Simulation summary

compound & space group & theory & DD-RSH-CAM ionization energy (IE) of the lowest-energy facet [eV] & DD-RSH-CAM electron affinity [eV] \\
\hline
(100) CsLiO surface & Cmce & DD-RSH-CAM, with the vacuum from r2SCAN+rVV10 & 3.24 & -1.96 \\